First-principles data

Task: estimate the a collision-limit estimate on ωB97M-V//PBE0-D3(BJ) result for the gas-phase reaction HfCp(OH)3 → HfCp(OH)2 + OH (remark: not checked against measurements).
Answer: log10 of an upper bound on the high-pressure rate constant in s⁻¹ (200 °C) -39.5, log10 of an upper bound on the high-pressure rate constant in s⁻¹ (300 °C) -29.6 and log10 of an upper bound on the high-pressure rate constant in s⁻¹ (400 °C) -22.7

Task: estimate the transition-state theory on optB88-vdW//r²SCAN+rVV10 result for (cyclopentadienyl)tris(dimethylamido)hafnium adsorbed on a full inhibitor layer of methanesulfonic acid (bound by MeSO3H + OH* → CH3SO3* + H2O; 3.4 per nm²) on amorphous SiO2 film surface with an areal OH density of 4.1/nm² (lateral cell area: 1.45 nm²) (remark: not checked against measurements; one patch of a glass that a learned potential made; the slab has a lower form; with estimated vibrations).
Answer: log10 of the rate constant of molecular desorption in s⁻¹ (150 °C) 8.6, log10 of the rate constant of molecular desorption in s⁻¹ (250 °C) 10.7 and log10 of the rate constant of molecular desorption in s⁻¹ (350 °C) 12.0

Q: What does HISS give for O vacancy decorated with 2 F atoms near the amorphous HfO2/amorphous InGa3Zn2O8 interface (distance from interface 1 into the amorphous HfO2: 5.8 Å) (remark: one site in one model; a lower structure may be missing; not checked against measurements)?
A: The binding energy (positive if bound) relative to 2 free F atoms (Fermi level at the VBM of amorphous InGa3Zn2O8) is 2.46 eV, the binding energy (positive if bound) relative to 2 free F atoms (Fermi level at mid-gap of amorphous InGa3Zn2O8) is 6.27 eV and the binding energy (positive if bound) relative to 2 free F atoms (Fermi level at the CBM of amorphous InGa3Zn2O8) is 10.08 eV.

Task: estimate the LAK on r²SCAN geometries result for an O atom (bonded to 1 In and 2 Ga; to 2 Ga and 1 Zn without the defect; 2.51 Å from the defect) at an O vacancy (charge 0; the missing O was bonded to 1 In, 1 Ga and 1 Zn; nearest metals Zn at 1.7 Å, Ga at 1.7 Å, In at 2.5 Å, Ga at 2.6 Å and In at 2.9 Å) in amorphous InGaZnO4 (remark: such values missed their lab check; a learned potential made the glass; includes a lasting rearrangement of the glass).
Answer: quadrupole coupling C_Q of ¹⁷O 4.48 MHz